DFT results

C14 Zn2Ti (10-10) surface [P63/mmc, #194] by DFT-r2SCAN → work function Φ 4.41 eV
scheelite-type CaMoO4 [I41/a] by DD-RSH-CAM with spin-orbit coupling → theoretical minimum direct energy gap less the fundamental gap with the dielectric-dependent range-separated hybrid DD-RSH-CAM 0.00 eV
Mn4O7 [P-1, #2] by DFT-r2SCAN (remark: without LO-TO splitting) → top zone-centre optical mode 718 1/cm
Cd3MgSe4 [P-43m, #215] by strained cells' stresses (r²SCAN+rVV10) → P-wave modulus (AMSET input) 73 GPa
MnGaO3F [Imma] by r²SCAN+U+rVV10 → E_f -2.13 eV per atom
CuBTeSe [Cc, #9] by DFT-r2SCAN → shear modulus G 49 GPa, Young's modulus of elasticity 124 GPa
Nb3TiN4 [Pm-3m, #221] by r²SCAN, for the best-conducting or the mean polarisation (remark: above a zero of ε1 at 3.53 eV that is too damped to count) → lowest plasmon energy ħω_p (highest-conductivity or averaged polarization) 16.14 eV
Hf3SnO8 [P2], temperature: 300, grain: 20, mass of: Hf, mass: 47.9 by Boltzmann equation in r²SCAN, with Hf's mass set to 47.9 → mean phonon thermal conductivity κph for 20 nm grains at 300 K from the Boltzmann transport equation with r2SCAN force constants and an altered mass for one atomic species 4.85 W/m-K
V2MgO5 [Cmcm, #63] by r²SCAN+rVV10 → B0 114 GPa
CuGd3O6 [P-1, #2], temperature: 300 by r²SCAN+U → four-phonon contribution to the total scattering rate of heat-carrying phonons at 300 K (BTE, r2SCAN+U) 15.0 %, thermal-conductivity-weighted median phonon mean free path Λ50 at 300 K (Boltzmann transport, r2SCAN with Hubbard U) 18.5 nm
Mo3Ti5 [C2/m, #12] by DFT-r2SCAN → density ρ 6.71 g/cm3, formation energy with respect to competing phases 30 meV/atom, cohesive energy per atom 5.10 eV per atom, electronic DOS g(EF) 1.12 per eV per atom
Pd6Si (113) surface [Cmcm, #63] by DFT-r2SCAN → E_surf 1.51 J/m²
Cr4GeS8 [F-43m, #216] by DFT-r2SCAN → degree of cancellation of the positive thermal expansivity contribution by negative-γ phonon modes at T = 300 K (r2SCAN meta-GGA) 0.00 %, mean linear thermal expansion coefficient at 300 K within the full quasi-harmonic approximation (r2SCAN) 10.0 ppm/°C
CaSr2P2 [Cmc21, #36] by r²SCAN+rVV10 → volume per atom 29.7 Å³/atom
AlSiTe [R-3m, #166] by r²SCAN+D4 → highest directional κL at 300 K (r2SCAN+vdW) 31.8 W/m-K
GaMg2AgSe4 [I-42m, #121] by derived from AMSET without the carriers' screening of phonons (r²SCAN's bands fitted to HSE06's, with spin-orbit coupling), and from the phonons' Boltzmann equation (r²SCAN+rVV10) → maximum n-type thermoelectric figure of merit at 900 K (κL scaled from 300 K) 0.51
SnCdCu2TeSe3 [Cm, #8] by Boltzmann equation in r²SCAN+rVV10 → relative coherence contribution to the lattice thermal conductivity at 300 K (BTE, r2SCAN) 3.00 %, mean fractional phonon linewidth ⟨Γ/ω⟩ at T = 300 K from vdW-corrected r²SCAN 3.7 %
Ta6Si5 [Ibam] by DFT-r2SCAN → shear modulus G 118 GPa, Young's modulus of elasticity 300 GPa
BaGe2O5 [C2/c] by DFT-r2SCAN → B0 46 GPa
Ni2ScSi2 [I4/mmm, #139] by DFT-r2SCAN → volume per atom 13.7 Å³/atom
ZnMgS2 [Pna21, #33] by DFT-r2SCAN → density ρ 3.02 g/cm3, formation energy with respect to competing phases 23 meV/atom, cohesive energy per atom 3.58 eV per atom
Pd4LaTe2 [P42/mnm, #136] by DFT-r2SCAN → room-temperature resistivity 95.2 μΩ-cm
zinc blende AlP by Boltzmann equation in r²SCAN → relative coherence contribution to the lattice thermal conductivity at 300 K (BTE, r2SCAN) 0.00 %, κL anisotropy (max/min) at 300 K from the r²SCAN phonon BTE 1.00, minimum over directions of the lattice thermal conductivity κl at 300 K from r2SCAN Boltzmann transport 106.58 W/m-K, average phonon linewidth-to-frequency ratio at 300 K from the Boltzmann transport equation with r2SCAN 0.30 %, Tr(κL)/3 (r2SCAN, T = 300 K) 107.0 W/m-K [measured: thermal conductivity 0.9 W/(cm K) (300 K)]
ZnHf2 [I4/mmm, #139] by r²SCAN, from the optical spectrum → plasma frequency of the conduction electrons 4.30 eV
PtCaO3 [Cmcm, #63] by G0W0 with spin-orbit coupling → theoretical bandgap 3.08 eV
Nb6Cu11O26 [P-1, #2] by r²SCAN+U → density ρ 5.41 g/cm3, formation energy with respect to competing phases 83 meV/atom
CoNdSi [P4/nmm, #129] by DFT-r2SCAN → B0 68 GPa
Cd7HgTe8 [F-43m, #216] by r²SCAN's bands fitted to HSE06's (with spin-orbit coupling) → HSE06+SOC band gap of the bands used 1.00 eV
NbTi2Sb (110) surface [P4/mmm, #123] by DFT-r2SCAN → E_surf 1.40 J/m²
MoSc2 [I4/mmm, #139], wavelength: 633, thickness: 10 by PBEsol, for the best-conducting or the mean polarisation (remark: above a zero of ε1 at 3.09 eV that is too damped to count) → lowest plasmon energy ħω_p (highest-conductivity or averaged polarization) 11.53 eV
PtIn6Ge2O9 [Fm-3m] by DFT-HSE06 → theoretical bandgap 2.62 eV
PtHf3N [Cmcm, #63] by DFT-r2SCAN → magnetic moment 0.00 μB per atom